DFT results

formula  symmetry  method  result
triclinic C16H14F3NO3  P-1  r2SCAN+rVV10  density of states effective mass for electrons 5.2 m0; NC (300 K) 3e+20 cm⁻³; energy distance from the lowest conduction band to the next 0.30 eV; mh* 45 m0; hole density-of-states effective mass 16 m0; effective density of states at the valence band edge at 300 K 1.6e+21 cm⁻³
tetragonal TlCuCoCl4  I-4  r2SCAN+U+rVV10  density of states effective mass for electrons 14 m0; NC (300 K) 1.2e+21 cm⁻³; spacing of the two lowest conduction bands in the spin channel of the CBM 0.00 eV; energy separation to the opposite-spin conduction band minimum 1.66 eV; mh* 8.0 m0; hole density-of-states effective mass 3.9 m0
orthorhombic FrH2AsO4  Fdd2  DFT (r2SCAN)  density of states effective mass for electrons 0.45 m0; NC (300 K) 7.5e+18 cm⁻³; energy distance from the lowest conduction band to the next 2.30 eV; mh* 10 m0; hole density-of-states effective mass 8.0 m0; effective density of states at the valence band edge at 300 K 5.6e+20 cm⁻³
antifluorite K2O  -  DFT (r2SCAN)  density of states effective mass for electrons 0.42 m0; NC (300 K) 6.8e+18 cm⁻³; energy distance from the lowest conduction band to the next 3.62 eV; mh* 5.5 m0; hole density-of-states effective mass 23 m0; effective density of states at the valence band edge at 300 K 2.7e+21 cm⁻³
monoclinic SrLuAgS3  C2/m  DFT (r2SCAN)  density of states effective mass for electrons 0.49 m0; NC (300 K) 8.5e+18 cm⁻³; energy distance from the lowest conduction band to the next 0.72 eV; mh* 0.65 m0; hole density-of-states effective mass 1.2 m0; effective density of states at the valence band edge at 300 K 3.1e+19 cm⁻³
tetragonal NaTlMgF6  P42nm  DFT (r2SCAN)  density of states effective mass for electrons 0.73 m0; NC (300 K) 1.6e+19 cm⁻³; energy distance from the lowest conduction band to the next 0.70 eV; mh* 6.8 m0; hole density-of-states effective mass 19 m0; effective density of states at the valence band edge at 300 K 2.1e+21 cm⁻³
Li3ReH8  Cm  DFT (r2SCAN)  density of states effective mass for electrons 2.4 m0; NC (300 K) 9.2e+19 cm⁻³; energy distance from the lowest conduction band to the next 1.19 eV; mh* 3.7 m0; hole density-of-states effective mass 5.0 m0; effective density of states at the valence band edge at 300 K 2.8e+20 cm⁻³
Tl3At2Br  Immm  r2SCAN+rVV10  density of states effective mass for electrons 0.70 m0; NC (300 K) 1.5e+19 cm⁻³; energy distance from the lowest conduction band to the next 0.95 eV; mh* 0.40 m0; hole density-of-states effective mass 0.78 m0; effective density of states at the valence band edge at 300 K 1.7e+19 cm⁻³